{"compound": "HfSe2", "space_group": "P63/mmc", "method": "PBE+SOC", "remark": "doubtful: it includes the strain energy of another functional's geometry", "E − E_1T [meV atom⁻¹]": 170.5}
{"compound": "HfMn", "space_group": "P-6m2", "method": "MACE-MPA-0 (machine-learned potential)", "remark": "not the ground state; doubtful: it relaxed to a cell whose proportions differ from the given one's by over 8%", "ΔH_f [eV per atom]": 0.20}
{"compound": "FeMn5Sn2", "space_group": "Amm2", "system": "15 GPa", "method": "AM05", "remark": "doubtful", "average DOS within approximately ±0.2 eV of the Fermi level [states/eV per atom]": 0.853, "spin polarisation near the Fermi level [%]": 39.43}
{"compound": "AlGa2InSe6", "space_group": "Cm", "method": "PBE+D3", "m_e* [m0]": 0.16}
{"compound": "CsHgSb", "space_group": "P63/mmc", "method": "DFT-PBE", "compression modulus [GPa]": 19}
{"compound": "FHSr", "space_group": "F-43m", "system": "+1.5% (001) biaxial strain", "method": "AM05", "mean atomic volume [Å3/atom]": 16.6}
{"compound": "BN3Sc2", "space_group": "P4/mmm", "method": "DFT (r2SCAN)", "average DOS within approximately ±0.4 eV of the Fermi level [states/eV per atom]": 0.168}
{"compound": "FeMnNaO4", "space_group": "Imma", "system": "-1.5% strain applied along the [001] axis", "method": "DFT-PBEsol", "average DOS within approximately ±0.4 eV of the Fermi level [states/eV per atom]": 0.347, "spin polarisation near the Fermi level [%]": -8.62, "largest atomic spin magnetic moment [μB]": 3.837}
{"compound": "Sb4N3F3", "space_group": "C2/m", "method": "DFT (r2SCAN)", "computed E_gap [eV]": 0.48}
{"compound": "F11Mn6O", "space_group": "Amm2", "method": "PBE+U", "mean atomic volume [Å3/atom]": 13.4}
{"compound": "AlBi2FeO6", "space_group": "R3", "method": "DFT-PBEsol", "remark": "not the ground state; doubtful", "hole conductivity effective mass (directional harmonic mean) [m0]": 4.891}
{"compound": "CoFeO2", "space_group": "P4/mmm", "system": "+1.5% (001) biaxial strain", "method": "DFT-PBE", "remark": "not the ground state", "average DOS within approximately ±0.2 eV of the Fermi level [states/eV per atom]": 0.857, "mean Fermi speed [10⁵ m/s]": 1.393, "spin polarisation near the Fermi level [%]": -86.84, "largest atomic spin magnetic moment [μB]": 3.505}